DFT results

r²SCAN+U predicts that monoclinic Cu2 Ni1 O4 (No. 15) has a centroid of the Cu-projected phonon DOS of 283 cm-1, a centroid of the Ni-projected phonon DOS of 179 cm-1 and a centroid of the O-projected phonon DOS of 470 cm-1.
DFT-r2SCAN predicts that YSiF7 (P21) has a centroid of the Y-projected phonon DOS of 199 cm-1, a centroid of the Si-projected phonon DOS of 570 cm-1 and a centroid of the F-projected phonon DOS of 350 cm-1.